detailed balance with unit sticking on RPBE//rev-vdW-DF2 predicts that surface-bound SiH3Br on (210)-oriented TiSi (silicon termination, axial lengths b < c < a) (remark: the same calculation in rev-vdW-DF2 missed its lab check on binding energies) has a common logarithm of the desorption rate coefficient k_des in s⁻¹ at 200 °C of 10.5, a common logarithm of the desorption rate coefficient k_des in s⁻¹ at 300 °C of 11.6 and a common logarithm of the desorption rate coefficient k_des in s⁻¹ at 400 °C of 12.3.

detailed balance with unit sticking on optB88-vdW//rev-vdW-DF2 predicts that TiCpCl3 adsorbed on N/Ti-terminated TiN(100) (remark: the same calculation in rev-vdW-DF2 missed its lab check on binding energies) has a common logarithm of the desorption rate coefficient k_des in s⁻¹ at 200 °C of -5.3, a common logarithm of the desorption rate coefficient k_des in s⁻¹ at 300 °C of -1.4 and a common logarithm of the desorption rate coefficient k_des in s⁻¹ at 400 °C of 1.2.

detailed balance with unit sticking on r2SCAN+rVV10//rev-vdW-DF2 predicts that Ru(dmbd)(CO)3 adsorbed on Ru(10-11) (dmbd: 2,3-dimethylbutadiene) (remark: the same calculation in rev-vdW-DF2 missed its lab check on binding energies; some starts fell apart, so it may be short-lived) has a common logarithm of the desorption rate coefficient k_des in s⁻¹ at 200 °C of -35.3, a common logarithm of the desorption rate coefficient k_des in s⁻¹ at 300 °C of -25.5 and a common logarithm of the desorption rate coefficient k_des in s⁻¹ at 400 °C of -18.7.

detailed balance with unit sticking on optB88-vdW//rev-vdW-DF2 predicts that WF4/t-WSi2(112) (Si-terminated) (remark: the same calculation in rev-vdW-DF2 missed its lab check on binding energies; some starts fell apart, so it may be short-lived) has a common logarithm of the desorption rate coefficient k_des in s⁻¹ at 200 °C of -9.7, a common logarithm of the desorption rate coefficient k_des in s⁻¹ at 300 °C of -5.1 and a common logarithm of the desorption rate coefficient k_des in s⁻¹ at 400 °C of -1.8.

detailed balance with unit sticking on r2SCAN+rVV10//rev-vdW-DF2 predicts that HF on the Si-terminated PtSi(011) surface (axes b < a < c) (remark: the same calculation in rev-vdW-DF2 missed its lab check on binding energies) has a common logarithm of the desorption rate coefficient k_des in s⁻¹ at 200 °C of 11.4, a common logarithm of the desorption rate coefficient k_des in s⁻¹ at 300 °C of 11.7 and a common logarithm of the desorption rate coefficient k_des in s⁻¹ at 400 °C of 11.9.

detailed balance with unit sticking on optB88-vdW//rev-vdW-DF2 gives CH3CHCH2 adsorbed on Mo(111) (remark: the same calculation in rev-vdW-DF2 missed its lab check on binding energies) a common logarithm of the desorption rate coefficient k_des in s⁻¹ at 200 °C of 1.9, a common logarithm of the desorption rate coefficient k_des in s⁻¹ at 300 °C of 4.6 and a common logarithm of the desorption rate coefficient k_des in s⁻¹ at 400 °C of 6.5.

detailed balance with unit sticking on rev-vdW-DF2 predicts that Cu(Me-amd) adsorbed on Cu(111) (Me-amd: N,N'-dimethylacetamidinate) (remark: this method missed its lab check on binding energies) has a common logarithm of the desorption rate coefficient k_des in s⁻¹ at 200 °C of -11.3, a common logarithm of the desorption rate coefficient k_des in s⁻¹ at 300 °C of -5.9 and a common logarithm of the desorption rate coefficient k_des in s⁻¹ at 400 °C of -2.2.

detailed balance with unit sticking on r2SCAN+rVV10//rev-vdW-DF2 predicts that CH3C(CH2)CH3 adsorbed on the Al/Ni termination of NiAl(110) (remark: the same calculation in rev-vdW-DF2 missed its lab check on binding energies) has a common logarithm of the desorption rate coefficient k_des in s⁻¹ at 200 °C of 10.4, a common logarithm of the desorption rate coefficient k_des in s⁻¹ at 300 °C of 11.2 and a common logarithm of the desorption rate coefficient k_des in s⁻¹ at 400 °C of 11.8.

detailed balance with unit sticking on optB88-vdW//rev-vdW-DF2 gives the NiI2 adsorbate on Ni(111) (remark: the same calculation in rev-vdW-DF2 missed its lab check on binding energies) a common logarithm of the desorption rate coefficient k_des in s⁻¹ at 200 °C of -24.9, a common logarithm of the desorption rate coefficient k_des in s⁻¹ at 300 °C of -17.6 and a common logarithm of the desorption rate coefficient k_des in s⁻¹ at 400 °C of -12.4.

detailed balance with unit sticking on r2SCAN+rVV10//rev-vdW-DF2 predicts that the C2H4 adsorbate on (021)-oriented C49 TiSi2 terminated by its Si plane (lattice constants a < c < b) (remark: the same calculation in rev-vdW-DF2 missed its lab check on binding energies) has a common logarithm of the desorption rate coefficient k_des in s⁻¹ at 200 °C of 2.4, a common logarithm of the desorption rate coefficient k_des in s⁻¹ at 300 °C of 4.9 and a common logarithm of the desorption rate coefficient k_des in s⁻¹ at 400 °C of 6.6.

detailed balance with unit sticking on r2SCAN+rVV10//rev-vdW-DF2 predicts that AlCl adsorbed on the Al/Co termination of CoAl(110) (remark: the same calculation in rev-vdW-DF2 missed its lab check on binding energies; the slab's lower magnetic state isn't used) has a common logarithm of the desorption rate coefficient k_des in s⁻¹ at 200 °C of -21.0, a common logarithm of the desorption rate coefficient k_des in s⁻¹ at 300 °C of -14.6 and a common logarithm of the desorption rate coefficient k_des in s⁻¹ at 400 °C of -10.2.

detailed balance with unit sticking on optB88-vdW//rev-vdW-DF2 predicts that Si2Cl6 adsorbed on Co/Si-terminated CoSi2(110) (remark: the same calculation in rev-vdW-DF2 missed its lab check on binding energies) has a common logarithm of the desorption rate coefficient k_des in s⁻¹ at 200 °C of 9.7, a common logarithm of the desorption rate coefficient k_des in s⁻¹ at 300 °C of 10.9 and a common logarithm of the desorption rate coefficient k_des in s⁻¹ at 400 °C of 11.7.

detailed balance with unit sticking on RPBE//rev-vdW-DF2 predicts that CH3NCCH2 adsorbed on the Al/Sc termination of Al3Sc(111) (remark: the same calculation in rev-vdW-DF2 missed its lab check on binding energies) has a common logarithm of the desorption rate coefficient k_des in s⁻¹ at 200 °C of 4.5, a common logarithm of the desorption rate coefficient k_des in s⁻¹ at 300 °C of 7.0 and a common logarithm of the desorption rate coefficient k_des in s⁻¹ at 400 °C of 8.7.

detailed balance with unit sticking on optB88-vdW//rev-vdW-DF2 predicts that CH3NH2 adspecies on the Si termination of TaSi2(10-12) (remark: the same calculation in rev-vdW-DF2 missed its lab check on binding energies) has a common logarithm of the desorption rate coefficient k_des in s⁻¹ at 200 °C of 6.8, a common logarithm of the desorption rate coefficient k_des in s⁻¹ at 300 °C of 8.5 and a common logarithm of the desorption rate coefficient k_des in s⁻¹ at 400 °C of 9.7.

detailed balance with unit sticking on rev-vdW-DF2 gives CH3CHO adsorbed on Ir(211) (remark: this method missed its lab check on binding energies) a common logarithm of the desorption rate coefficient k_des in s⁻¹ at 200 °C of 0.5, a common logarithm of the desorption rate coefficient k_des in s⁻¹ at 300 °C of 3.4 and a common logarithm of the desorption rate coefficient k_des in s⁻¹ at 400 °C of 5.5.

detailed balance with unit sticking on rev-vdW-DF2 gives CO on the Si-terminated IrSi(011) surface (axes b < a < c) (remark: this method missed its lab check on binding energies) a common logarithm of the desorption rate coefficient k_des in s⁻¹ at 200 °C of 0.9, a common logarithm of the desorption rate coefficient k_des in s⁻¹ at 300 °C of 3.5 and a common logarithm of the desorption rate coefficient k_des in s⁻¹ at 400 °C of 5.4.